Calculated properties

We ran r2SCAN+rVV10 on a Si atom (in C4H13N2Si; bonded to H and 2 N, and to O of the surface) of the adsorbed product of the step O-H* + SiH(NMe2)3 → O-SiH(NMe2)2* + HNMe2 on hydroxylated α-Al2O3(0001), with 15.3 bridging OH per nm² (coverage 0.73 per nm²) (remark: the product may have lower forms) and found that its Si-N bond distance is 1.75 Å. We ran r2SCAN-D4//ωB97X-D3(BJ) on the reactant complex of the gas-phase ligand exchange SiH3N(CH3)2 + In(CH3)3 → SiH2(CH3)(N(CH3)2) + InH(CH3)2 (singlet) (remark: not checked against measurements) and found that its enthalpy relative to the separated reactants at 298 K is -59.2 kJ/mol.